Calculated properties

A neutral missing Ca atom (v$_{\mathrm{Ca}}$) in CaMg$_4$Rh (Pmma, no. 51) (48 atoms per supercell, pure elements as reference) was studied in r2SCAN meta-GGA, where its E$_{form}$ equals 2.24 eV.

Within r2SCAN meta-GGA, Al$_8$Si (1 0 1) (I4/mmm, no. 139) (7.2 Å thick film) is found to have an E$_{vac}$ − E$_F$ of 4.26 eV.

IrMgSc$_2$ (1 1 0) (Fm$\bar{3}$m, no. 225) (11.7 Å thick film) was studied in PBEsol+SOC, where its E$_{vac}$ − E$_F$ equals 3.96 eV.

Within r2SCAN meta-GGA, Y substituting for Sr (Y$_{\mathrm{Sr}}$) (12-fold site) in Mg$_5$Si$_3$Sr$_2$ (Cmm2, no. 35) (1 out of 6) is found to have a length of lattice vector a of 6.303 Å, a lattice parameter b of 6.312 Å, a length of lattice vector c of 11.84 Å, an average distance from the dopant site to its 12 nearest neighbors of 3.424 Å and a volumetric strain based on volume per atom of -2.035 %.

Within HSE06 hybrid DFT, Mn substituting for Fe (Mn$_{\mathrm{Fe}}$) in Fe$_2$HfO$_9$Sr$_3$ (P$\bar{3}$m1, no. 164) (1 out of 6) is found to have a calculated maximum bandgap in the neighbourhood of the Fermi energy of 0.768 eV and a M$_{tot}$ per cell of 23 μB.

A slab cut parallel to the (100) plane of CoFe$_2$Ni$_2$Pd (approximately 11 Å thick, indexed in the ordered unit cell, with Mn on the outermost Ni sites) was studied in r2SCAN meta-GGA, where its calculated electronic band gap equals 0.00 eV.

Within SevenNet-l3i5+D3(BJ) (machine-learned potential), a sheet of ZrSiTe (P4/nmm) (2 layers) is found to have a cleaving energy of 0.90 J m-2.

CPZr$_3$ (1 0 0) (Cmcm, no. 63) (3.4 Å thick film) was studied in r2SCAN meta-GGA, where its calculated electronic band gap equals 0.00 eV.

ordered PuSe$_{0.75}$S$_{0.25}$ (Pm$\bar{3}$m, no. 221) was studied in r2SCAN meta-GGA, where its heat of formation equals -2.06 eV/atom.

IrLi$_4$O$_5$ (0 0 1) (I4/m, no. 87) (7.8 Å thick film) was studied in HSE06 hybrid DFT (remark: doubtful: it includes the strain energy of another functional's geometry), where its surface energy γ equals 0.88 J m-2.

ordered Ga$_{0.5}$Al$_{0.5}$As$_{0.25}$Sb$_{0.75}$ (0 1 0) (Cm, no. 8) (10.7 Å thick film) was studied in rMS-RPBEl (remark: doubtful: it includes the strain energy of another functional's geometry), where its surface energy γ equals 0.50 J m-2.

Within HSE06 hybrid DFT, Sc$_3$Zr (1 1 0) (P4/mmm, no. 123) (6.8 Å thick film) (remark: doubtful: it includes the strain energy of another functional's geometry) is found to have a surface energy γ of 1.29 J m-2.

In$_3$PtSc$_4$ (1 1 0) (P4/mmm, no. 123) (9.1 Å thick film) was studied in AM05 (remark: doubtful), where its D(E) averaged from about 0.2 eV below to about 0.2 eV above E$_F$ equals 0.724 states/eV per atom.

CoPtCuAl5 (P4mm) was studied in r2SCAN meta-GGA, where its heat of formation equals -0.44 eV/atom.

Within PET-OMAD-S (machine-learned potential), Cd2SnSeS3 (P1) is found to have an aggregate shear-wave velocity V$_S$ of 1.783 km s⁻¹ and a Debye temperature Θ$_D$ from the average sound velocity of 200.8 K.

Within r2SCAN meta-GGA, Cu$_2$Ni$_5$ (C2/m, no. 12) is found to have an average volume per atom of 10.8 Å^3/atom.